Task: estimate the r2SCAN+D3(BJ)-ATM result for C18H12IN3O3 in P-1, #2.
Answer: formation energy -0.12 eV per atom

Q: What does SevenNet-l3i5 (machine-learned potential) give for Mo3Al4 in I4/mmm, #139?
A: The formation energy is -0.20 eV per atom.

Q: What does vdW-DF3-opt2 give for Sc4RhCu2Ga in R-3m, #166 (remark: doubtful: it includes the strain energy of another functional's geometry)?
A: The formation energy is -0.60 eV per atom.

Task: estimate the PET-OMat-S (machine-learned potential) result for Ga3InAlN5 in R3m.
Answer: formation energy -0.17 eV per atom

Q: What does vdW-DF-cx give for In2Ga4AlAs7 in R3m, #160 (remark: doubtful: it includes the strain energy of another functional's geometry)?
A: The formation energy is -0.29 eV per atom.

Task: estimate the r2SCAN meta-GGA result for Ca2CuGe2 in C2/m, #12.
Answer: formation energy -0.61 eV per atom

Q: What does DFT (PBEsol) give for Ti2MoPd in P4/mmm, #123?
A: The formation energy is -0.44 eV per atom.

Q: What does r2SCAN meta-GGA give for K2Mg2SbBi in I-4m2, #119?
A: The formation energy is -0.68 eV per atom.

Q: What does HSE06 hybrid DFT give for ZrRhGa in P6_3/mmc, #194?
A: The formation energy is -0.93 eV per atom.

Q: What does DFT (PBEsol) give for Mn5Ga6 in Immm?
A: The formation energy is -0.10 eV per atom.

Task: estimate the DFT (PBEsol) result for Mn2Hg2S3Te in Pmmm, #47 (remark: not the ground state).
Answer: formation energy -0.07 eV per atom

Task: estimate the RPA@r2SCAN result for SnS in P6_3/mmc, #194 (remark: doubtful: it includes the strain energy of another functional's geometry).
Answer: formation energy -0.39 eV per atom
When SnS (Pnma) is measured, the formation enthalpy is -0.529 eV/atom.